Simulation summary

Q: What does vdW-DF-cx give for BaCu2S2 (space group I4/mmm) (uniaxially strained by +0.75% along [110])?
A: The lowest optical phonon at the zone centre (negative if imaginary) is 81.55 cm⁻¹.

Task: estimate the PBEsol result for Au2CuSb (space group P4/mmm).
Answer: lowest optical phonon at the zone centre (negative if imaginary) -33.80 cm⁻¹